DFT results

Calculations on Li2YScO4 (Pmc2_1) with r²SCAN yield a theoretical density of 3.89 g cm⁻³, an energy above the convex hull of competing phases of 41 meV per atom and a cohesive energy of 6.00 eV/atom. With r²SCAN, we obtain for Sr2CdWO6 (C2/m) a theoretical density of 6.89 g cm⁻³, an energy above the convex hull of competing phases of 10 meV per atom and a cohesive energy of 5.59 eV/atom. With r²SCAN+rVV10, we obtain for Bi2Ge7Te10 (Cm) a theoretical density of 6.62 g cm⁻³, an energy above the convex hull of competing phases of 34 meV per atom and a cohesive energy of 3.18 eV/atom. With r²SCAN+rVV10, we obtain for CsMoTc2As3 (P2_1/m) a theoretical density of 6.10 g cm⁻³ and a cohesive energy of 4.58 eV/atom. Measurements on Cs2NaInF6 (Fm-3m) find a density of 4.87 g/cm³ (K2NaCrF6 type, X-ray density). Calculations on Cs2NaInF6 (Fm-3m) with PBEsol yield a theoretical density of 4.91 g cm⁻³. Calculations on Mg4Zr5Zn (P4mm) with r²SCAN yield a theoretical density of 4.69 g cm⁻³, an energy above the convex hull of competing phases of -5 meV per atom, a cohesive energy of 3.75 eV/atom and a Fermi-level density of states of 0.61 per eV per atom. Calculations on Bi2AlCrO6 (P2_1/c) with r²SCAN+U yield a theoretical density of 8.74 g cm⁻³ and an energy above the convex hull of competing phases of 49 meV per atom. Calculations on caesium silver bismuth chloride double perovskite with r²SCAN+rVV10 yield a theoretical density of 4.29 g cm⁻³, an energy above the convex hull of competing phases of -18 meV per atom and a cohesive energy of 3.16 eV/atom. Calculations on Hf4V2O11 (C2/m) with PBE yield a theoretical density of 7.24 g cm⁻³, an energy above the convex hull of competing phases of 135 meV per atom, a cohesive energy of 7.14 eV/atom and a Fermi-level density of states of 0.21 per eV per atom. With r²SCAN, we obtain for LaMnFeGe2 (I-4m2) a theoretical density of 6.93 g cm⁻³, an energy above the convex hull of competing phases of 36 meV per atom, a cohesive energy of 4.45 eV/atom and a Fermi-level density of states of 0.20 per eV per atom. Calculations on silver(I) oxalate (P2_1/c) with r²SCAN+rVV10 yield a theoretical density of 5.42 g cm⁻³, an energy above the convex hull of competing phases of 177 meV per atom and a cohesive energy of 5.01 eV/atom. When CdTe (F-43m) is measured, the cohesive energy is 2.2 eV per atom. When CdTe (zinc blende, F-43m) is measured, the density is 5.8 g/cm³. With r²SCAN+rVV10, we obtain for cadmium(II) telluride (P4/nmm) (spin polarization neglected) a theoretical density of 6.41 g cm⁻³ and a cohesive energy of 2.32 eV/atom. Experimentally, NaBiSe2 (NaCl type, disordered cations, Fm-3m) has a density of 6.4 g/cm³ (powder, pycnometer). With PBE, we obtain for NaBiSe2 (Fd-3m) a theoretical density of 5.88 g cm⁻³, an energy above the convex hull of competing phases of -62 meV per atom and a cohesive energy of 2.95 eV/atom. With r²SCAN, we obtain for Zr4As3 (I-43d) a theoretical density of 7.20 g cm⁻³, a cohesive energy of 5.66 eV/atom and a Fermi-level density of states of 0.62 per eV per atom. Calculations on Ca4CuBN4 (P4/mmm) with PBE yield a theoretical density of 3.22 g cm⁻³, an energy above the convex hull of competing phases of -13 meV per atom and a cohesive energy of 4.77 eV/atom. With r²SCAN+rVV10, we obtain for Cs2NaPdCl6 (I4/mmm) a theoretical density of 3.70 g cm⁻³, an energy above the convex hull of competing phases of 6 meV per atom and a cohesive energy of 3.21 eV/atom. With r²SCAN+rVV10, we obtain for PbThOSe2 (P4/nmm) a theoretical density of 9.02 g cm⁻³, an energy above the convex hull of competing phases of 74 meV per atom and a cohesive energy of 5.70 eV/atom. Measurements on GaAsO4 (P3121) find a density of 4.2 g/cm³ (hexagonal). Calculations on quartz-type gallium orthoarsenate with PBE yield a theoretical density of 3.94 g cm⁻³, an energy above the convex hull of competing phases of -82 meV per atom and a cohesive energy of 4.49 eV/atom. With r²SCAN+U, we obtain for NiCo2ReO6 (R3) a theoretical density of 7.30 g cm⁻³ and a Fermi-level density of states of 0.376 per eV per atom. Measurements on LiOH(H2O) (monoclinic, C2/m) find a density of 1.51 g/cm³. With r²SCAN+rVV10, we obtain for LiOH·H2O (Cm) a theoretical density of 1.57 g cm⁻³, an energy above the convex hull of competing phases of 74 meV per atom and a cohesive energy of 3.70 eV/atom. Calculations on Ca3ZnAlAs4 (C2) with r²SCAN yield a theoretical density of 3.95 g cm⁻³, an energy above the convex hull of competing phases of 77 meV per atom, a cohesive energy of 3.54 eV/atom and a Fermi-level density of states of 0.51 per eV per atom. Calculations on Mn2FeO6 (P2) with r²SCAN+U yield a theoretical density of 4.84 g cm⁻³ and an energy above the convex hull of competing phases of 95 meV per atom. Calculations on K2NiO3 (Cmcm) with r²SCAN+rVV10 yield a theoretical density of 3.54 g cm⁻³, an energy above the convex hull of competing phases of 42 meV per atom and a cohesive energy of 3.84 eV/atom. Calculations on ThSbN (I4_1/amd) with r²SCAN yield a theoretical density of 8.78 g cm⁻³, a cohesive energy of 5.80 eV/atom and a Fermi-level density of states of 0.45 per eV per atom.